DFT results

Mo₃CP (Cmcm) | HSE06 | theoretical band gap 0.00 eV
Al₂GaN₂P (Cm) | PBEsol | volume 13.6 Å³/atom
Bi₃Au₃Ba(0001) slab (P6₃/m), 9.6 Å thin film | PBEsol | density of states within about 0.2 eV of the Fermi level 0.412 states/eV per atom
RuNi4Ga5 (P4/mmm), (110) surface, 8.3 Å film | r2SCAN-L | work function 4.72 eV
TiSi2-type Al₂Ru(0 1 0) slab, 8.0 Å thin film | HSE03 (remark: doubtful: it includes the strain energy of another functional's geometry) | surface energy 2.65 J/m2
BaAuSn (P63/mmc) | HSE06 | theoretical band gap 0.00 eV
Sn₂Cu₃Ni₆Sb (P3̄m1), Au_Ni (next to 4 Cu, 1 Sb and 3 Sn), 1/24 substitution | HSE06 | density of states within about 0.4 eV of the Fermi level 0.356 states/eV per atom
YMg₂As₂(0001) slab (P3̄m1), 13.7 Å thin film | HSE06 | work function 2.09 eV
Ag₂BeGeS₄ (I4̄), In_Ge, 1/4 substitution | r²SCAN | substitution energy 0.19 eV
Nb₄Pb₂Sr₂BaO₁₅ (P3m1) | HSE06 | formation energy -2.71 eV/atom
ordered Cs₀.₅Rb₀.₅Ag₃TeS (Cm) | r²SCAN | hole mass (harmonic mean over directions) 0.589 m_e | shear modulus (Hill average) 7.13 GPa | Young's modulus (Hill average) 17.99 GPa | energy of mixing from CsRbAg6Te4 and CsRbAg6S4 in the C2/m structure 5.403 meV/atom | Poisson's ratio (Hill average) 0.261 | longitudinal speed of sound in a polycrystal 2.142 km/s
Sc3GeS2 (Immm), (001) surface, 11.2 Å film | PBEsol | surface energy 1.22 J/m2
B-Ta2O5 (C2/c), Mo substituting for Ta, 12.5% Mo | PBEsol | net spin moment of the cell 0.999 μB | largest spin moment on one atom 0.689 μB
In₂Rh(101̄0) slab (P6̄2m), 6.4 Å thin film | N12 | work function 4.01 eV
NiRh₂Ru₇ (P3m1), Co_Ru (site 5 of 7), with 14.3% cobalt | PBEsol+SOC | density of states within about 0.4 eV of the Fermi level 1.100 states/eV per atom | net spin moment of the cell 1.876 μB | largest spin moment on one atom 1.432 μB | largest orbital moment on one atom, in size 0.078 μB
Ni₂Mn₃ (P4/mmm) | r²SCAN | lattice constant a 2.905 Å | lattice constant c 15.32 Å | density 7.250 g/cm³ | mean distance to the nearest neighbour 2.543 Å | shortest distance between two atoms 2.516 Å
TaZr₂Ge₂ (P4/mbm), Vac_Zr[0], 40-site supercell | r²SCAN | density of states within about 0.4 eV of the Fermi level 0.496 states/eV per atom
Au₄Rh(1 0 1) slab (I4/m), 10.2 Å thin film | optPBE-vdW (remark: doubtful) | density of states within about 0.2 eV of the Fermi level 0.850 states/eV per atom
Ga₃Co₄Mg(112̄0) slab (R3̄m), 8.1 Å thin film | r²SCAN | surface energy 1.93 J/m2
Sr2SbBr (I41/amd) | OFR2 | theoretical band gap 1.23 eV
Mg₆SSe₅(0 1 0) slab (C2/m), 5.7 Å thin film | SCAN | theoretical band gap 0.68 eV
Al₇Ti (Fm3̄m), Vac_Al[0] (next to 10 Al and 2 Ti), 32-site supercell | PBEsol+DMFT | largest lasting moment of a d shell in the paramagnet 0.227 μB | largest instantaneous moment of a d shell 1.698 μB
Cu₂BaO₂ (I4₁/amd), Co_Cu, 1/12 substitution | mBEEF (remark: doubtful: it includes the strain energy of another functional's geometry) | substitution energy 0.10 eV
Hg₃Cd₄Te₇ (C2), Al_Cd (site 3 of 4), 1/8 substitution | SevenNet-0 (machine-learned potential) | substitution energy 0.09 eV